Computed values

amorphous InGaZnO4 of low density (5.53 g/cm³), In atom (bonded to 6 O; 3.62 Å from the defect) at an O vacancy holding two H (charge +2; as one H on metal and a hydroxyl; the missing O was bonded to 2 In and 2 Zn; nearest metals In at 1.9 Å, In at 2.1 Å, Zn at 2.4 Å, Zn at 3.1 Å and Ga at 3.6 Å); DFT-r2SCAN (remark: not checked against measurements; a learned potential made the glass; without the cell's charged background, about 0.2 eV higher per unit of positive charge; with the core hole its sign may differ); initial-state In 1s core-level shift (CLS) from the mean In binding energy in the defect-free film 0.03 eV; initial-state In 1s core-level binding energy shift relative to the same atom in the defect-free structure 0.27 eV
a-In–Ga–Zn–O with cation ratio In:Ga:Zn = 3:1:1, In atom (bonded to 5 O; 3.76 Å from the defect) at interstitial H (charge -1; as H on metal; nearest metals In at 1.8 Å, Ga at 1.8 Å, In at 3.1 Å, Ga at 3.1 Å and In at 3.4 Å); DFT-r2SCAN (remark: not checked against measurements; a learned potential made the glass; usually not the lowest form at this charge; without the cell's charged background, about 0.2 eV higher per unit of positive charge; with the core hole its sign may differ); initial-state In 1s core-level shift (CLS) from the mean In binding energy in the defect-free film -0.01 eV; initial-state In 1s core-level binding energy shift relative to the same atom in the defect-free structure -0.10 eV
amorphous In-Ga-O with In:Ga = 3:1, In atom (bonded to 6 O; to 5 O without the defect; 3.88 Å from the defect) at interstitial H (charge +1; as a hydroxyl; nearest metals In at 2.6 Å, In at 2.7 Å, In at 2.8 Å, In at 2.9 Å and In at 3.0 Å); DFT-r2SCAN (remark: not checked against measurements; a learned potential made the glass; includes a lasting rearrangement of the glass; without the cell's charged background, about 0.2 eV higher per unit of positive charge; with the core hole its sign may differ); initial-state In 1s core-level shift (CLS) from the mean In binding energy in the defect-free film 0.14 eV; initial-state In 1s core-level binding energy shift relative to the same atom in the defect-free structure 0.09 eV